TiV2Al3 in Cmmm | r²SCAN | distance to the convex hull 20 meV atom⁻¹
La2FeAl in Cm | r2SCAN with spin–orbit coupling | orbital magnetic moment of iron with spins along the b axis 0.039 Bohr magnetons | orbital magnetic moment of aluminum with spins along the b axis -0.006 Bohr magnetons | orbital moment per Fe atom for M ∥ [0.43 0 1] 0.035 Bohr magnetons | orbital moment per Al atom for M ∥ [0.43 0 1] -0.003 Bohr magnetons
Fe4NiPd15 in #123 | r2SCAN with spin–orbit coupling | MCA constant -0.38 MJ/m³ | magnetocrystalline anisotropy energy -0.13 meV per magnetic atom
Gd2YMg3AgAu2 in Amm2, 197Au Mössbauer spectrum | r²SCAN | QS(Au) 2.16 mm/s | Vzz at the Au nucleus 20.3 ×10²¹ V/m² | ηQ(Au) 0.07